DFT results

DD-PBE0 on HSE06 geometries run on diamond-cubic germanium (space group Fd-3m, cubic), substitutional cadmium dopant, at the measured lattice, charge -1, spin 1/2, about Cs symmetry, nucleus: Ge with 3 Ge at 2.42 to 2.43 Å and 1 Cd at 2.51 Å, 4.15 Å from the atom with the most spin (remark: probably depends on the cell's size; sensitive to the k-mesh; rough, as it's sensitive to the k-mesh; the isotropic part lacks core polarization) finished: a_iso(⁷³Ge) = 2.55 MHz, anisotropic ⁷³Ge hyperfine coupling constant b (A∥ = a + 2b) = -0.31 MHz
r2SCAN on HSE06 geometries run on α-quartz germanium dioxide (space group P3121, trigonal), titanium-for-germanium substitution, charge +1, spin 1/2, about C1 symmetry, nucleus: Ge with 4 O at 1.73 to 1.75 Å, 3.64 Å from the atom with the most spin (remark: a lower, rearranged state exists; the isotropic part lacks core polarization) finished: a_iso(⁷³Ge) = 1.54 MHz, anisotropic ⁷³Ge hyperfine coupling constant b (A∥ = a + 2b) = -0.06 MHz